the gas-phase reaction Zr(CH2SiMe3)Cl3 → ZrCl3 + CH2SiMe3 was studied in a collision-limit estimate on ωB97M(2)//PBE0-D3(BJ) (remark: not checked against measurements), where its upper-limit estimate of log10(k∞ / s⁻¹) at T = 200 °C equals -14.4, its upper-limit estimate of log10(k∞ / s⁻¹) at T = 300 °C equals -8.4 and its upper-limit estimate of log10(k∞ / s⁻¹) at T = 400 °C equals -4.2. Within r2SCAN+rVV10, Pca2₁ HfO2 with 6.25% Al on cation sites, compensated by vacancies on 1.56% of O sites ((001) film, -3% biaxial strain, Hf30Al2O63 SQS cell, homogeneous polarization switching via the tetragonal phase) (remark: not checked against measurements) is found to have a ferroelectric switching barrier of 89.3 meV per formula unit, a ΔE between final and initial polarization states, E_final − E_initial, with dopants kept on their original sites of 40.0 meV per formula unit and a spontaneous polarisation along c, taken as half the switched charge of 54.7 μC/cm². Within vdW-DF2, the O2 adsorption complex on clean Pd(111) (non-dissociative adsorption, θ = 0.95 nm⁻²) is found to have a shortest bond from adsorbate O to surface Pd of 2.06 Å. Within DFT (r2SCAN), wz-GaN with a cation-site In concentration of 33.3% ((0001) film, +2% biaxial strain, one Ga32In16N48 SQS) (remark: not checked against measurements) is found to have a basal-plane static dielectric constant at fixed strain of 11.52 and a static dielectric tensor component ε33 at fixed strain of 12.35.